Task: estimate the r2SCAN result for a neutral vacancy on the S sublattice (V_S) in Ag2MgS4Si in Pc, No. 7 (sulfur chemical potential at its upper limit).
Answer: E_form 2.75 eV

Task: estimate the r2SCAN result for a neutral vacancy on the O sublattice (V_O) in Dion–Jacobson Nb3O10RbSr2 (oxygen chemical potential at its upper limit).
Answer: E_form 3.18 eV

Q: What does r2SCAN+rVV10 give for a neutral vacancy on the Ag sublattice (V_Ag) in AgCdInSe3 in Cc, No. 9 (silver chemical potential at its upper limit)?
A: The E_form is 0.67 eV.

Q: What does r2SCAN give for a neutral vacancy on the O sublattice (V_O) in Al2O6Sr3 in I4/mmm, No. 139 (oxygen chemical potential at its upper limit)?
A: The E_form is 6.32 eV.